Relaxed structures from a DFT study of an ordered monolayer of the phosphonic acid C6H6F9O3P (R-PO(OH)2 → RPO3H* + ½ H2, R = 1H,1H,2H,2H-perfluorohexyl) on bare Ta(110)

They can include metastable forms, forms that only their symmetry keeps from distorting, and reference structures, such as a clean host or a free molecule. Many lattices were held, and may come from another functional. Learned potentials proposed many of the starting structures, and made any amorphous part.

A slab (12 C, 18 F, 10 H, 6 O, 2 P and 28 Ta atoms), relaxed in rev-vdW-DF2 with the first 14 atoms held:
76
Lattice="-9.5081 2.6893 0 -0.9508 -5.3786 0 0 0 36" pbc="T T F"
Ta -2.852 -4.034 1
Ta -9.508 -1.345 1
Ta -6.656 -1.345 1
Ta -3.803 -1.345 1
Ta -0.951 -1.345 1
Ta -7.606 1.345 1
Ta -4.754 1.345 1
Ta -7.606 -2.689 3.329
Ta -4.754 -2.689 3.329
Ta -1.902 -2.689 3.329
Ta -8.557 0 3.329
Ta -5.705 0 3.329
Ta -2.852 0 3.329
Ta 0 0 3.329
Ta -9.502 -1.342 5.631
Ta -3.795 -1.33 5.647
Ta -4.763 1.321 5.644
Ta -2.864 -4.027 5.671
Ta -6.641 -1.352 5.688
Ta -0.962 -1.354 5.654
Ta -7.595 1.356 5.653
Ta -4.779 -2.701 7.746
Ta -10.447 -2.672 7.78
Ta -8.542 -0.003 7.793
Ta -1.903 -2.692 8.145
Ta -5.717 0.007 8.136
Ta -2.816 -0.006 8.054
Ta -7.615 -2.673 8.173
O -2.098 -2.542 10.216
O -2.676 -0.041 10.231
O -7.411 -2.746 10.274
O -5.74 0.139 10.264
H -4.423 -4.203 10.761
P -5.652 1.513 10.937
O -5.058 -3.43 11.014
P -2.347 -1.296 11.078
H -4.208 -2.216 11.704
H -0.358 -0.117 11.722
H -9.74 0.813 11.891
O -3.531 -1.573 12.088
C -0.88 -1.01 12.107
H -7.217 1.079 12.675
C -6.161 1.397 12.661
H -7.528 -1.85 12.911
H -5.556 0.604 13.132
F -3.491 -4.407 13.382
C -6.932 -2.642 13.394
H -5.875 -2.33 13.39
C -1.132 -0.938 13.62
F -1.352 -4.062 13.841
H -1.96 -1.598 13.911
C -2.413 -4.921 14.087
H -0.242 -1.268 14.17
C -7.364 -2.767 14.842
F -8.691 -3.155 14.908
F -8.022 -0.511 15.042
F -6.62 -3.741 15.469
F -3.788 -2.746 15.552
F -5.928 -1.044 15.581
C -1.818 0.501 15.609
C -7.232 -1.453 15.661
F -3.028 -0.128 15.751
F -1.658 -2.856 16.193
C -2.875 -3.475 16.263
F -0.87 -0.21 16.292
F -8.974 -1.809 17.244
C -7.642 -1.525 17.168
F -8.074 0.812 17.461
C -3.301 -3.448 17.768
F -6.93 -2.516 17.778
F -4.49 -4.053 17.957
C -7.408 -0.232 18.004
F -6.094 0.061 18.08
F -3.404 -2.154 18.155
F -2.37 -4.056 18.534
F -7.879 -0.44 19.254

A slab (12 C, 18 F, 10 H, 6 O, 2 P and 28 Ta atoms), relaxed in rev-vdW-DF2 with the first 14 atoms held:
76
Lattice="-9.5081 2.6893 0 -0.9508 -5.3786 0 0 0 36" pbc="T T F"
Ta -2.852 -4.034 1
Ta -9.508 -1.345 1
Ta -6.656 -1.345 1
Ta -3.803 -1.345 1
Ta -0.951 -1.345 1
Ta -7.606 1.345 1
Ta -4.754 1.345 1
Ta -7.606 -2.689 3.329
Ta -4.754 -2.689 3.329
Ta -1.902 -2.689 3.329
Ta -8.557 0 3.329
Ta -5.705 0 3.329
Ta -2.852 0 3.329
Ta 0 0 3.329
Ta -6.665 -1.35 5.632
Ta -0.943 -1.358 5.632
Ta -9.487 -1.336 5.635
Ta -4.773 1.34 5.618
Ta -2.843 -4.035 5.677
Ta -3.8 -1.333 5.696
Ta -7.614 1.34 5.692
Ta -10.439 -2.683 7.754
Ta -5.738 -0.01 7.775
Ta -4.825 -2.708 7.864
Ta -1.871 -2.702 7.917
Ta -7.583 -2.636 8.146
Ta -2.834 0.019 8.115
Ta -8.595 -0.04 8.189
O -3.394 -2.747 9.583
O -7.713 -3.019 10.191
O -3.012 -0.296 10.205
O -8.401 0.363 10.252
H -10.24 -2.127 10.445
H -5.67 -1.528 10.354
P -3.545 -1.647 10.695
P -7.895 1.639 10.948
O -10.041 -2.719 11.237
O -5.059 -1.578 11.169
H -1.659 -2.582 11.717
C -2.627 -2.227 12.117
H -6.457 0.485 12.393
H -3.173 -3.101 12.51
C -7.273 1.208 12.572
H -6.976 -2.382 12.724
H -1.743 -0.367 12.826
H -8.068 0.694 13.133
C -2.411 -1.162 13.198
C -7.716 -2.933 13.326
H -3.361 -0.704 13.516
H -8.553 -2.255 13.558
F -0.62 -2.479 14.063
C -1.78 -1.802 14.42
F -4.952 1.306 14.365
C -7.05 -3.338 14.627
F -5.732 -1.39 14.778
F -2.636 -2.741 14.953
F -0.331 -0.055 15.093
F -6.941 1.239 15.366
C -6.648 -2.119 15.504
C -1.413 -0.78 15.537
F -7.772 -1.358 15.679
F -2.47 0.073 15.685
F -4.872 -3.106 16.742
F -9.719 0.261 16.776
C -6.038 -2.416 16.909
C -1.086 -1.391 16.936
F -4.846 -0.348 17.139
F -2.244 -1.864 17.481
F -6.914 -3.171 17.631
F -9.696 -2.683 17.577
C -5.714 -1.161 17.779
C -0.463 -0.401 17.97
F -2.209 -4.698 18.128
F -6.839 -0.475 18.073
F -5.146 -1.575 18.934
F -0.346 -1.035 19.157

A slab (12 C, 18 F, 10 H, 6 O, 2 P and 28 Ta atoms), relaxed in rev-vdW-DF2 with the first 14 atoms held:
76
Lattice="-9.5081 2.6893 0 -0.9508 -5.3786 0 0 0 36" pbc="T T F"
Ta -2.852 -4.034 1
Ta -9.508 -1.345 1
Ta -6.656 -1.345 1
Ta -3.803 -1.345 1
Ta -0.951 -1.345 1
Ta -7.606 1.345 1
Ta -4.754 1.345 1
Ta -7.606 -2.689 3.329
Ta -4.754 -2.689 3.329
Ta -1.902 -2.689 3.329
Ta -8.557 0 3.329
Ta -5.705 0 3.329
Ta -2.852 0 3.329
Ta 0 0 3.329
Ta -9.517 -1.352 5.631
Ta -3.796 -1.339 5.641
Ta -4.755 1.328 5.627
Ta -7.593 1.361 5.635
Ta -2.86 -4.044 5.699
Ta -6.64 -1.341 5.679
Ta -0.959 -1.35 5.654
Ta -4.763 -2.702 7.747
Ta -8.546 0.003 7.733
Ta -9.474 2.653 7.888
Ta -7.592 -2.664 8.118
Ta -1.887 -2.686 8.117
Ta -2.861 -0.069 8.124
Ta -5.69 0.04 8.116
O -1.974 -3.017 10.225
O -7.488 -2.321 10.236
H -4.292 -2 10.201
O -6.084 -0.127 10.202
O -2.473 0.173 10.235
O -10.43 -2.675 10.362
H -9.517 -2.304 10.508
P -2.214 -4.436 10.75
P -6.322 -1.499 10.848
O -4.951 -2.323 10.899
C -2.231 -4.346 12.544
C -6.682 -1.31 12.599
H -0.828 -1.112 12.702
H -7.637 -0.774 12.725
H -1.296 -3.828 12.823
H -3.061 -3.68 12.833
H -6.027 -3.394 12.828
H -5.885 -0.665 13.001
H -7.709 -3.105 13.338
C -6.697 -2.673 13.322
H -2.427 -0.653 13.339
C -1.379 -0.33 13.25
F -9.866 -2.625 14.5
C -0.764 -0.206 14.633
C -6.211 -2.496 14.747
F -4.908 -2.024 14.73
F -4.463 0.673 14.906
F -9.662 0.226 14.968
F -2.278 -4.526 15.308
F -6.984 -1.563 15.397
F -2.222 -1.838 15.511
C -0.908 -1.46 15.535
C -6.206 -3.803 15.583
F -6.535 1.093 15.608
F -4.344 -3.41 17.009
C -0.486 -1.268 17.03
C -5.678 -3.694 17.05
F -8.795 2.073 17.081
F -4.352 -0.665 17.301
F -8.855 -0.665 17.389
F -1.436 -0.509 17.648
F -6.34 -2.689 17.694
F -1.5 -3.267 17.851
C -9.848 0.114 17.866
C -4.897 0.404 17.923
F -6.2 0.16 18.173
F -9.556 0.45 19.143
F -4.259 0.592 19.099

A slab (12 C, 18 F, 10 H, 6 O, 2 P and 28 Ta atoms), relaxed in rev-vdW-DF2 with the first 14 atoms held:
76
Lattice="-9.5081 2.6893 0 -0.9508 -5.3786 0 0 0 36" pbc="T T F"
Ta -2.852 -4.034 1
Ta -9.508 -1.345 1
Ta -6.656 -1.345 1
Ta -3.803 -1.345 1
Ta -0.951 -1.345 1
Ta -7.606 1.345 1
Ta -4.754 1.345 1
Ta -7.606 -2.689 3.329
Ta -4.754 -2.689 3.329
Ta -1.902 -2.689 3.329
Ta -8.557 0 3.329
Ta -5.705 0 3.329
Ta -2.852 0 3.329
Ta 0 0 3.329
Ta -2.855 -3.999 5.632
Ta -9.501 -1.358 5.614
Ta -3.816 -1.344 5.636
Ta -6.638 -1.383 5.656
Ta -0.957 -1.332 5.666
Ta -7.554 1.346 5.671
Ta -4.743 1.341 5.726
Ta -8.489 -0.12 7.754
Ta -2.83 0.03 7.754
Ta -0.94 -5.286 7.9
Ta -1.877 -2.653 7.933
Ta -5.754 -0.068 8.012
Ta -7.58 -2.705 8.107
Ta -4.641 -2.585 8.111
O -9.843 0.699 9.378
O -5.762 1.249 9.779
O -9.196 -2.838 9.893
O -4.524 -2.964 10.249
H -3.886 -0.615 10.157
H -7.653 -0.27 10.481
P -9.025 1.371 10.53
P -5.515 -3.996 10.782
O -3.944 -0.06 11.02
H -1.343 -0.054 11.187
O -8.129 0.259 11.219
C -0.677 -0.732 11.754
H -1.284 -1.591 12.086
C -6.101 -3.611 12.441
H -6.506 -1.445 12.363
H -6.207 1.456 12.472
H -9.759 -1.938 12.593
H -4.871 -1.87 12.938
C -0.022 -0.01 12.934
F -2.595 -3.643 13.04
C -5.929 -2.174 12.955
H -4.594 1.082 13.098
H -8.994 1.968 13.581
C -2.027 -4.683 13.768
F -2.104 -0.167 14.081
F -7.806 -2.418 14.383
C -6.447 -2.149 14.387
F -7.019 0.137 14.552
F -10.035 -0.445 14.724
C -1.445 -4.094 15.089
F -5.837 -3.145 15.117
F -4.935 -0.461 15.069
C -6.251 -0.821 15.172
F -3.087 -2.422 15.461
F -10.303 -2.415 15.739
C -2.452 -3.454 16.089
F -3.374 -4.39 16.457
C -6.636 -0.862 16.691
F -7.957 -1.191 16.791
F -7.145 1.468 16.951
F -0.897 -1.942 17.138
F -5.881 -1.807 17.322
C -1.829 -2.884 17.407
C -6.439 0.456 17.499
F -5.134 0.79 17.559
F -1.262 -3.867 18.138
F -2.82 -2.317 18.13
F -6.89 0.253 18.758

A slab (6 C, 9 F, 5 H, 3 O, 1 P and 16 Ta atoms), relaxed in rev-vdW-DF2 with the first 8 atoms held:
40
Lattice="5.7048 0 0 -1.9016 5.3786 0 0 0 36" pbc="T T F"
Ta 0.951 1.345 1
Ta 3.803 1.345 1
Ta 0 4.034 1
Ta 2.852 4.034 1
Ta 0 0 3.329
Ta 2.852 0 3.329
Ta -0.951 2.689 3.329
Ta 1.902 2.689 3.329
Ta 3.803 1.345 5.628
Ta 2.852 4.034 5.594
Ta 0.951 1.343 5.694
Ta -0.001 4.033 5.687
Ta 1.972 2.858 7.933
Ta 3.728 5.206 7.938
Ta 2.87 0.151 7.975
Ta 4.73 2.539 7.977
O 1.337 0.096 9.727
O 0.57 2.587 9.735
P 0.992 1.354 10.556
H 3.186 2.127 11.013
O -0.233 1.03 11.53
C 2.362 1.766 11.651
H 5.448 0.088 11.808
H 2.691 0.826 12.123
H 1.546 3.705 12.218
C 1.941 2.796 12.703
F 4.016 3.981 12.832
H 1.145 2.399 13.353
C 3.11 3.199 13.575
F 3.83 2.121 14.009
F 1.732 4.925 14.438
F 0.424 0.454 14.781
C 2.682 4.016 14.831
C 3.818 4.789 15.571
F 2.098 3.143 15.709
F -0.827 3.949 15.766
F 4.207 0.761 16.857
C 5.327 0.008 16.961
F 0.635 0.792 17.394
F 3.217 4.407 17.863

A slab (6 C, 9 F, 5 H, 3 O, 1 P and 16 Ta atoms), relaxed in rev-vdW-DF2 with the first 8 atoms held:
40
Lattice="-5.7048 0 0 -0.9508 -5.3786 0 0 0 36" pbc="T T F"
Ta -5.705 -4.034 1
Ta -2.852 -4.034 1
Ta -3.803 -1.345 1
Ta -0.951 -1.345 1
Ta -4.754 -2.689 3.329
Ta -1.902 -2.689 3.329
Ta -2.852 0 3.329
Ta 0 0 3.329
Ta -0.951 -1.355 5.646
Ta -5.693 -4.023 5.663
Ta -2.85 -4.035 5.667
Ta -3.8 -1.347 5.651
Ta -2.879 -0.011 7.827
Ta -0.003 -0.008 7.778
Ta -4.703 -2.651 8.177
Ta -1.903 -2.696 8.183
O -1.712 -2.855 10.247
O -4.855 -2.798 10.245
H -4.719 -0.005 10.279
P -6.124 -3.334 10.936
O -6.086 -4.92 11.075
H -0.667 -1.658 12.546
C -6.153 -2.737 12.632
F -3.763 -4.897 12.739
H -4.004 -2.453 12.91
H -1.302 -3.206 13.143
C -4.859 -2.897 13.447
C -4.487 -4.336 13.776
F -5.609 -5.13 13.962
H -4.976 -2.337 14.385
F -2.013 -0.363 14.97
C -3.605 -4.535 15.053
F -2.645 -3.547 15.07
C -4.373 -4.511 16.414
F -5.299 -3.499 16.404
F -4.078 -0.318 16.571
F -2.432 -5.173 17.656
C -3.466 -4.3 17.67
F -2.978 -3.041 17.708
F -4.201 -4.512 18.782

A slab (6 C, 9 F, 5 H, 3 O, 1 P and 16 Ta atoms), relaxed in rev-vdW-DF2 with the first 8 atoms held:
40
Lattice="5.7048 0 0 -1.9016 5.3786 0 0 0 36" pbc="T T F"
Ta 0.951 1.345 1
Ta 3.803 1.345 1
Ta 0 4.034 1
Ta 2.852 4.034 1
Ta 0 0 3.329
Ta 2.852 0 3.329
Ta -0.951 2.689 3.329
Ta 1.902 2.689 3.329
Ta 0.945 1.339 5.63
Ta 2.857 4.037 5.633
Ta 3.8 1.342 5.727
Ta 0.002 4.035 5.656
Ta 1.881 2.705 7.772
Ta 3.802 5.362 7.809
Ta -0.902 2.755 8.162
Ta 0.884 5.313 8.187
O 2.964 0.355 10.228
O 4.631 2.313 10.183
H 2.017 3.156 10.593
P 3.518 1.589 10.962
O 2.36 2.614 11.358
H 4.842 0.189 12.276
C 4.192 1.046 12.531
H 0.028 2.595 12.562
H 3.368 0.667 13.157
C -0.711 2.144 13.244
H 4.332 2.94 13.616
F 0.92 0.574 13.976
C 0.042 1.556 14.419
F 1.965 2.942 14.42
C 0.885 2.61 15.209
F 4.878 0.937 15.293
F 0.136 3.74 15.374
F 2.069 0.975 16.46
C 1.402 2.157 16.61
F 3.464 3.405 16.592
C 2.362 3.155 17.334
F 0.336 1.967 17.441
F 1.736 4.323 17.59
F 2.751 2.602 18.505

A slab (6 C, 9 F, 5 H, 3 O, 1 P and 16 Ta atoms), relaxed in rev-vdW-DF2 with the first 8 atoms held:
40
Lattice="5.7048 0 0 -1.9016 5.3786 0 0 0 36" pbc="T T F"
Ta 0.951 1.345 1
Ta 3.803 1.345 1
Ta 0 4.034 1
Ta 2.852 4.034 1
Ta 0 0 3.329
Ta 2.852 0 3.329
Ta -0.951 2.689 3.329
Ta 1.902 2.689 3.329
Ta 0.957 1.348 5.632
Ta 3.809 1.342 5.646
Ta 2.849 4.028 5.634
Ta 0.004 4.03 5.724
Ta -1.895 5.375 7.782
Ta 1.95 2.645 7.877
Ta 2.939 0.07 8.137
Ta 4.712 2.605 8.117
O -0.725 2.998 10.219
O 0.817 5.105 10.231
O 1.763 2.71 10.471
H 2.675 3.102 10.501
P 0.517 3.708 10.767
H -1.484 4.99 12.298
C 0.34 3.775 12.555
H -0.032 2.783 12.856
H 1.781 0.475 13.044
H 1.326 3.916 13.024
C -0.636 4.882 12.997
F 4.435 0.442 14.175
F 3.725 3.39 14.256
C -1.197 4.534 14.363
C 5.523 0.264 15.004
F 0.534 1.431 15.011
F -0.174 4.246 15.235
F 3.011 1.315 16.313
F 2.4 4.201 16.454
C 3.112 5.365 16.457
C 4.1 1.09 17.082
F 4.781 2.246 17.232
F -1.518 5.232 17.285
F 3.689 0.666 18.297

A slab (6 C, 9 F, 5 H, 3 O, 1 P and 20 Ta atoms), relaxed in rev-vdW-DF2 with the first 10 atoms held:
44
Lattice="-6.6556 2.6893 0 -0.9508 -5.3786 0 0 0 36" pbc="T T F"
Ta -2.852 -4.034 1
Ta -6.656 -1.345 1
Ta -3.803 -1.345 1
Ta -0.951 -1.345 1
Ta -4.754 1.345 1
Ta -4.754 -2.689 3.329
Ta -1.902 -2.689 3.329
Ta -5.705 0 3.329
Ta -2.852 0 3.329
Ta 0 0 3.329
Ta -2.855 -4.024 5.611
Ta -4.754 1.345 5.636
Ta -6.647 -1.355 5.655
Ta -0.949 -1.352 5.676
Ta -3.812 -1.342 5.702
Ta -1.912 -2.753 7.913
Ta -7.551 -2.71 7.871
Ta -5.691 0.016 7.865
Ta -2.824 0.128 7.89
Ta -4.845 -2.746 8.108
O -2.335 -1.292 9.544
O -4.621 -2.225 10.184
H -4.044 0.59 10.608
P -3.391 -1.476 10.694
O -3.719 -0.054 11.309
H -2.269 -3.326 11.538
H -0.727 -1.229 11.749
C -2.577 -2.373 12.008
C -1.364 -1.613 12.565
F -6.636 -0.847 12.604
H -3.315 -2.605 12.79
H -1.685 -0.76 13.181
F -5.239 1.525 13.187
C -0.508 -2.541 13.404
C -5.997 0.883 14.132
F -4.628 -1.089 14.288
F -1.265 -3.168 14.376
F -2.938 1.015 14.523
F -6.552 1.834 14.95
C -5.059 -0.007 15.012
C -3.774 0.704 15.547
F -5.759 -0.454 16.09
F -5.029 -3.546 16.219
F -3.124 -0.142 16.376

A slab (6 C, 9 F, 5 H, 3 O, 1 P and 20 Ta atoms), relaxed in rev-vdW-DF2 with the first 10 atoms held:
44
Lattice="-6.6556 2.6893 0 -0.9508 -5.3786 0 0 0 36" pbc="T T F"
Ta -2.852 -4.034 1
Ta -6.656 -1.345 1
Ta -3.803 -1.345 1
Ta -0.951 -1.345 1
Ta -4.754 1.345 1
Ta -4.754 -2.689 3.329
Ta -1.902 -2.689 3.329
Ta -5.705 0 3.329
Ta -2.852 0 3.329
Ta 0 0 3.329
Ta -2.87 -4.056 5.631
Ta -6.652 -1.337 5.634
Ta -3.797 -1.337 5.683
Ta -0.957 -1.343 5.667
Ta -4.754 1.347 5.662
Ta -1.963 -2.741 7.846
Ta -7.574 -2.67 7.876
Ta -4.746 -2.684 7.905
Ta -5.658 -0.031 7.921
Ta -2.903 0.063 8.131
O -0.495 -1.728 9.358
O -2.337 -0.23 10.231
P -1.337 -1.307 10.632
H -2.646 -3.049 10.668
O -1.986 -2.603 11.275
H -7.224 -2.598 11.352
H -5.325 0.406 11.547
C -0.176 -0.719 11.859
C -5.879 0.884 12.374
F -4.983 -3.009 12.642
H -0.755 -0.265 12.676
H -6.434 0.1 12.916
F -3.465 -0.401 13.072
C -4.865 1.497 13.322
F -2.769 -3.936 14.006
C -3.977 0.435 14.034
F -6.452 -3.143 14.301
F -4.786 -0.306 14.855
C -2.775 0.981 14.871
F -1.744 -1.178 15.086
F -4.135 -3.364 15.659
C -2.088 -0.074 15.799
F -1.918 -4.91 16.321
F -2.901 -0.443 16.808

A slab (6 C, 9 F, 5 H, 3 O, 1 P and 20 Ta atoms), relaxed in rev-vdW-DF2 with the first 10 atoms held:
44
Lattice="-6.6556 2.6893 0 -0.9508 -5.3786 0 0 0 36" pbc="T T F"
Ta -2.852 -4.034 1
Ta -6.656 -1.345 1
Ta -3.803 -1.345 1
Ta -0.951 -1.345 1
Ta -4.754 1.345 1
Ta -4.754 -2.689 3.329
Ta -1.902 -2.689 3.329
Ta -5.705 0 3.329
Ta -2.852 0 3.329
Ta 0 0 3.329
Ta -2.836 -4.014 5.627
Ta -4.755 1.337 5.636
Ta -0.956 -1.352 5.685
Ta -6.653 -1.347 5.663
Ta -3.798 -1.348 5.666
Ta -2.79 0.061 7.837
Ta -4.782 -2.713 7.893
Ta -5.739 0.03 7.924
Ta -0.004 0 7.9
Ta -1.849 -2.755 8.132
O -4.294 -1.023 9.387
O -2.291 -2.335 10.22
H -2.191 0.534 10.44
P -3.346 -1.309 10.626
O -2.762 0.072 11.135
H -6.34 -1.344 11.467
H -4.488 -2.989 11.774
C -4.3 -1.926 12.002
C -5.619 -1.193 12.289
H -5.475 -0.11 12.425
F -1.816 -4.597 12.95
H -3.623 -1.895 12.872
F -6.181 -3.144 13.524
C -6.197 -1.757 13.576
F -1.103 -2.664 13.767
C -1 -4.028 13.892
F -5.424 -1.374 14.652
F -2.665 -0.066 14.751
F -3.574 -3.267 15.081
C -1.504 -4.432 15.323
C -3.056 -4.452 15.482
F -0.102 -0.301 15.646
F -1.012 -3.536 16.224
F -2.418 0.73 16.778
